Computed values

At the DFT-HSE06 level, an O vacancy with added 2 F near the interface of SiO2 on the polar faces of 4H-SiC (0.7 Å into the amorphous SiO2 from interface 2, the C face (000-1) of 4H-SiC against SiO2) (remark: one site in one model; not checked against measurements) shows a passivation energy (negative if exothermic) relative to molecular F2, for EF at the 4H-SiC mid-gap of -6.90 eV and a passivation reaction energy (negative if exothermic) from 2 HF, releasing H2 (Fermi level at mid-gap of 4H-SiC) of -1.09 eV.
At the ωB97X-D3(BJ) level, the transition state of the gas-phase abstraction Ni(Me-amd)2 + CH3 → Ni(CH3NC(CH3)NCH2)(Me-amd) + CH4 (doublet path; Me-amd: N,N'-dimethylacetamidinate) shows a C-H distance (breaking bond) of 1.26 Å, a C-H Mayer bond order (breaking bond) of 0.63, a r_C–H (forming bond) of 1.49 Å and a MBO of the forming C–H bond of 0.41.
According to ωB97M-V//ωB97X-D3(BJ), the gas-phase ion-pair formation e⁻ + SiF3(NMe2) → SiF3⁻ + NMe2⁺ (rearranged) + e⁻ (remark: not checked against measurements) has a thermochemical threshold Eth(0 K) of 7.79 eV.
According to r²SCAN+rVV10//rev-vdW-DF2, adsorbed SiH2I2 → adsorbed SiH2I + adsorbed I on Co/Si-terminated CoSi(100) bearing 2.6 acac ligands per nm² (1.56 nm² cell, acac: acetylacetonate) (remark: the same calculation in rev-vdW-DF2 missed its lab check on clean surfaces' barriers; it may split as it lands; the slab's lower magnetic state isn't used) has an activation barrier relative to the adsorbed reactant of 0.30 eV.
At the r²SCAN+rVV10 level, the etch step (*Ge)2GeBr2 + H2O(g) → (*Ge)GeBr2(OH) + *GeH (H2O breaking the Ge-Ge back bond; once the site has reacted with 1 Br2) on Ge(100)-(2×1), with one Br on each dimer atom (1.28 nm² cell) (remark: includes the strain of a crowded layer; one ligand starts as a bridge to another atom; other bonds change too; the saddle covers only a later part of the step) shows a zero-point energy correction to the barrier relative to the adsorbed reactant of -0.14 eV and a ZPE correction to the transition-state energy relative to the separated reactants of -0.07 eV.
At the DFT-r2SCAN level, an O atom (bonded to 1 Ga and 3 Zn; 3.11 Å from the defect) at an O vacancy (charge 0; the missing O was bonded to 2 Ga and 2 Zn; nearest metals Ga at 1.5 Å, Ga at 1.6 Å, Zn at 2.5 Å, Zn at 2.8 Å and Zn at 3.3 Å) in amorphous In-Ga-Zn oxide (In:Ga:Zn = 1:1:4) (remark: such values missed their lab check; a learned potential made the glass; includes a lasting rearrangement of the glass) shows a C_Q (e²qQ/h) of ¹⁷O of -2.19 MHz and an asymmetry parameter η of the electric field gradient tensor of 0.76.
At the ωB97M-V//ωB97X-D3(BJ) level, the gas-phase ligand exchange Ir(Me-amd)(CO)2 + SiH2Cl2 → IrCl(CO)2 + SiH2ClN(C(CH3)(NCH3))(CH3) (Me-amd: N,N'-dimethylacetamidinate) shows an Eckart transmission coefficient for the highest-energy transition state at 100 °C of 1, an Eckart transmission coefficient for the highest-energy transition state at 200 °C of 1, an Eckart transmission coefficient for the highest-energy transition state at 300 °C of 1 and an Eckart transmission coefficient for the highest-energy transition state at 400 °C of 1.
At the ωB97M-V/C-PCM//B3LYP-D4 with no outer waters and a literature proton hydration energy level, the dissociation step [Sn(C5H7O2)(H2O)2]⁺ = [Sn(C5H7O2)(OH)(H2O)] + H⁺ (aqueous) (ligand, in any protonation state: acetylacetonate) (remark: the same calculation in ωB97M-V/SMD missed its lab check) shows a pKa (25 °C) of 0.8.
According to DD-PBE0 on HSE06 geometries, a Rh substitutional on Ga (RhGa) in beta-gallium oxide (charge +1, spin 1/2, on the Ga site with 6 O at a mean 2.00 Å, about Cs symmetry, nucleus: O with 3 Ga at 1.90 to 2.13 Å and 1 Rh at 1.98 Å, 1.98 Å from the atom with the most spin) has a ¹⁷O Fermi contact term of -1.26 MHz, a ¹⁷O anisotropic hfi parameter (A∥ − a)/2 of -5.38 MHz and a local spin population from Voronoi analysis of 0.021 electrons.
At the RPBE on rescaled r²SCAN geometries level, the As-N pair (As on Si's site and N off-centre on a vacant Ni site) in NiSi [Pnma] (MnP type structure, 96-site supercell, 3.14 Å apart, on lattice sites 2.39 Å apart, sharing no host neighbours, N beside 3 Si and 1 Ni) (remark: not checked against measurements; may include binding to the vacancy beside N; the interaction reaches far, so further shells and periodic images may matter) shows a binding energy of the complex (positive if association is favoured) of 0.248 eV.
According to DFT-r2SCAN, an O atom (bonded to 1 Ga and 2 Zn; 3.73 Å from the defect) at an O vacancy (charge +2; the missing O was bonded to 1 Ga and 2 Zn; nearest metals Zn at 2.0 Å, Ga at 2.0 Å, Zn at 2.2 Å, Ga at 3.2 Å and Zn at 3.2 Å) in amorphous Ga-Zn oxide (Ga:Zn = 1:2) (remark: such values missed their lab check; a learned potential made the glass; includes a lasting rearrangement of the glass) has a C_Q (e²qQ/h) of ¹⁷O of 5.39 MHz and an asymmetry parameter η of the electric field gradient tensor of 0.07.
At the optB88-vdW//rev-vdW-DF2 level, the reaction MoI4* → MoI3* + I* on Mo(110) precovered with 10.7 Si per nm² (1.12 nm² cell) (remark: the same calculation in rev-vdW-DF2 missed its lab check on clean surfaces' barriers) shows an apparent activation barrier, referenced to the gas-phase reactant of -2.91 eV.
According to DFT-HSE06, a Be substitutional on Al (BeAl) in 2H-aluminum nitride (charge 0, spin 1/2, about C3v symmetry, nucleus: Al with 4 N at 1.89 to 1.90 Å, 2.83 Å from the atom with the most spin) (remark: the isotropic part lacks core polarization) has a smallest-magnitude principal value of the ²⁷Al hyperfine tensor of 5.72 MHz, an intermediate-magnitude principal value of the ²⁷Al hyperfine tensor of 5.72 MHz and an aluminum-27 A-tensor principal value with the largest magnitude of 6.89 MHz.
According to HSE06-D3(BJ)//r²SCAN+rVV10 with a CCSD(T) cluster correction, the etch step (*O)2SiF(OH) + HF(g) + H2O(g) → (*O)2SiF2 + H2O(g) + H2O(g) (HF replacing OH, with H2O as the proton's relay) on α-quartz SiO2(0001) surface with 9.7 geminal OH groups per nm² (periodic slab with a lateral area of 1.44 nm²) (remark: r2SCAN+rVV10 missed its lab check on barriers) has an energy barrier from the adsorbed reactants to the transition state of 1.06 eV, a transition-state energy minus the sum of the isolated reactant energies of 0.16 eV, an E(TS) − E(adsorbed products) of 1.11 eV and a maximum energy increase from any state to any later state along the reaction path, counting desorption of 1.06 eV.
According to r²SCAN with HSE06 band edges + a polaron self-interaction correction, a Be substitutional on Sc (BeSc) in cubic scandium oxide (Wyckoff position 24d, 6-fold coordinated by O, mean distance 2.12 Å, chemical potentials at the lowest formation energy: Δμ(Be) = -4.85 eV, Δμ(Sc) = -8.01 eV (referenced to the elements)) (remark: not checked against measurements) has a formation energy at the VBM for charge state 0 of 3.13 eV.
According to optB88-vdW//rev-vdW-DF2, dissociation of adsorbed SiH3N(CH3)2 into adsorbed N(CH3)2 and SiH3 on the Si-terminated (111) surface of C54 TiSi2 carrying 17.6 Ti atoms per nm² (simulation cell of 1.36 nm² in the surface plane) (remark: the same calculation in rev-vdW-DF2 missed its lab check on clean surfaces' barriers; the program warned about an electronic state) has an apparent activation barrier, referenced to the gas-phase reactant of -2.47 eV.
At the RPBE at r²SCAN's lattice level, a Si–H defect pair (Si_{La}–H_{i}) in hexagonal lanthanum oxide (charge 0, Cs symmetry, local vibrational mode: the 2nd highest of 7) shows a harmonic frequency calculated in the 70-atom host supercell with one k-point of 881 1/cm.
According to r²SCAN+rVV10//rev-vdW-DF2, CH3CH2NHCH3 adsorbed on Co/Si-terminated CoSi2(110) (remark: the same calculation in rev-vdW-DF2 missed its lab check on binding energies) has a harmonic Gibbs free energy of adsorption at 10 Pa and 200 °C of -0.01 eV, a harmonic Gibbs free energy of adsorption at 10 Pa and 300 °C of 0.25 eV and a harmonic Gibbs free energy of adsorption at 10 Pa and 400 °C of 0.50 eV.
According to rev-vdW-DF2, the reaction AlH(CH3)* → Al(CH3)* + H* on Al-terminated D023-ZrAl3(110) (remark: this method missed its lab check) has an activation barrier relative to the adsorbed reactant of 0.24 eV.
At the HSE06 on r²SCAN geometries level, an O atom (bonded to 4 In; 3.71 Å from the defect) at interstitial H (charge +1; as a hydroxyl; nearest metals In at 2.7 Å, In at 2.8 Å, Zn at 2.8 Å, In at 2.9 Å and In at 3.1 Å) in amorphous In-Zn-O with In:Zn = 2:1 (remark: such values missed their lab check; a learned potential made the glass; the sign means little, as η is near 1) shows a C_Q (e²qQ/h) of ¹⁷O of 1.85 MHz.
At the ωB97M-V//r²SCAN+rVV10 level, the reaction O-H* + Ti(OiPr)4 → O-Ti(OiPr)3* + iPrOH (first ligand exchange) on hydroxylated bixbyite In2O3(111) with 3.4×10¹⁴ cm⁻² bridging OH groups (1.78 nm² slab cell) (remark: r2SCAN+rVV10 missed its lab check on barriers; a more strongly bound state lies off this path) shows an activation barrier from the adsorbed state of 0.46 eV.
At the DFT-r2SCAN level, an O substitutional on As (OAs) in zinc-blende aluminum arsenide [F-43m, cubic] (charge -1, Cs symmetry, local vibrational mode: the 3rd highest of 8, mostly of atoms other than the defect's O, in a phonon gap) (remark: its lab check passed, but had no case like this) shows a harmonic frequency of 295 1/cm, a harmonic frequency calculated in the 64-atom host supercell with one k-point of 294 1/cm and a ¹⁸O-labelled mode wavenumber in the harmonic approximation (label replacing the ¹⁶O of the defect) of 293 1/cm.
At the HSE06 on r²SCAN geometries level, β-Ga2O3 (C2/m) with I on 5.56% of the O sites (3.2×10²¹ cm⁻³) (periodic array of neutral dopants, site beside 3 Ga (1 of them tetrahedral), at the undoped r2SCAN lattice, no spin-orbit coupling) (remark: not checked against measurements; the valence band edge is ill-defined) shows a calculated mean position of the I p gap level above E_VBM of 0.86 eV, a calculated lower bound of the I p defect band in the gap, referenced to the VB edge of 0.06 eV, a calculated upper bound of the I p-derived gap state, referenced to the valence band edge of 1.49 eV, an occupation of the in-gap I p state of 100 % and an I share of the in-gap I p level of 44 %.
According to r²SCAN molecular dynamics, one impact of a neutral 15 eV Ar atom on free sheet of graphene (incident along the normal, aimed at a point 0.1 Å from the middle of the widest gap between the top atoms, on a line that passes 1.32 Å from C at the top and 1.36 Å from C at the top, slab at 0 K, depths below the host's highest atom, negative above it) (remark: one trajectory, not a mean) has a depth coordinate of the projectile at time 1.3 fs of -3.19 Å, a depth coordinate of the projectile at time 9 fs of -2.54 Å, a depth coordinate of the projectile at time 16.9 fs of -1.90 Å, a depth coordinate of the projectile at time 27.4 fs of -1.31 Å, a depth coordinate of the projectile at time 32.5 fs of -1.21 Å and a depth coordinate of the projectile at time 63.7 fs of -1.79 Å.
According to DD-RSH-CAM, a Pt interstitial defect (Pt_{i}) in ferroelectric lithium tantalate (remark: a lower state may be missing; spin-orbit coupling matters here, and is left out; less sure for a partly filled d or f shell; an unsure finite-size correction; a charge may not be stable; the carriers may be the host's own; the guest may have taken a host atom's site; this method missed its lab check) has a (+6/+5) transition level above the valence band of 1.16 eV and a (+6/+5) transition level below the conduction band of 5.38 eV.
According to DFT-HSE06, a Mg–Y defect pair (MgAl–YAl) in corundum (alumina) (charge 0, spin 1/2, about C1 symmetry, nucleus: Al with 6 O at 1.80 to 1.99 Å, 1.97 Å from the atom with the most spin) (remark: the isotropic part lacks core polarization) has an isotropic ²⁷Al HFCC of -15.7 MHz and an axial part b of the aluminum-27 hyperfine interaction (A∥ = A_iso + 2b) of -0.53 MHz.
At the DFT-r2SCAN level, Cd migration by the vacancy mechanism in Ti2N [P42/mnm] (on Ti's site, paired with a vacancy of Ti) (remark: not checked against measurements; activation energies built on it missed their lab check) shows a migration barrier Em (∥ [001]) of 2.42 eV, an upper bound on the barrier to 3D long-range migration, Em of 2.56 eV and an energy of the highest solute–vacancy exchange transition state above the lowest-energy solute–vacancy pair of 0.78 eV.
At the HSE06 on r²SCAN+rVV10 geometries level, polar orthorhombic (Pca21) ZrO2 (clamped to the polar phase's (011) plane at -2% biaxial strain, in its own lowest orientation) (remark: not checked against measurements) shows a HOMO offset relative to the polar Pca2_1 film, with levels aligned at the anions of 0.00 eV and a lowest unoccupied level relative to that of the polar Pca21 film, aligned at the anions of 0.00 eV.
According to transition-state theory on HSE06//r²SCAN+rVV10 with r²SCAN+rVV10's prefactor, one Ag atom on an otherwise adsorbate-free monoclinic HfO2(-111) slab (remark: the same calculation in r2SCAN+rVV10 missed its lab check on barriers) has a Γ_hop per path in the second easiest direction at 25 °C of 1.1e+09 s⁻¹, a Γ_hop per path in the second easiest direction at 100 °C of 5.2e+09 s⁻¹, a Γ_hop per path in the second easiest direction at 250 °C of 3.2e+10 s⁻¹ and a Γ_hop per path in the second easiest direction at 400 °C of 8.8e+10 s⁻¹.
According to HISS, an O vacancy near the interface of HfO2/SiO2 on Si(001) (model 2) (4.6 Å into the amorphous HfO2 from interface 3, the second interface of SiO2 with HfO2, at a site bonded to 3 Hf, Fermi level at the VBM of Si, against O2 molecules) (remark: one site in one model; not converged with the cell's size; not checked against measurements) has a defect formation energy in charge state +1 of 5.58 eV.
According to DFT-r2SCAN, an O atom (neighbours Zn at 1.99 Å (which has 4 O), Zn at 2.01 Å (3 O), Zn at 2.02 Å (4 O), In at 2.19 Å (5 O); 2.57 Å from the defect) at an O vacancy with one H 3.3 Å away (charge 0; as H on metal; the missing O was bonded to 4 Zn; the metals nearest to the vacant site are In at 1.8 Å, Zn at 2.0 Å, Zn at 2.1 Å, In at 2.5 Å and Zn at 3.4 Å) in amorphous In-Zn oxide (In:Zn = 1:5) (remark: a learned potential made the glass; it may ionize in a larger cell; this form is never the stable one in HSE06) has a local s spin magnetization inside the PAW sphere of 0.008 electrons and a np↑ − np↓ within the atomic PAW sphere of 0.054 electrons.
At the PBEsol on r²SCAN geometries level, the recoil ejection of Ge from the surface of fluorinated rutile GeO2(110), with 5.6 terminal F and 5.6 bridging F per nm² (outward normal kick, Ge site with 4 Ge-O and 2 Ge-F bonds to the surface, 1.96 Å down from the uppermost atom, 1.07 nm² surface cell at 0 K) (remark: not checked against measurements) shows an energy to remove a neutral Ge atom to infinity without relaxation of 16.04 eV.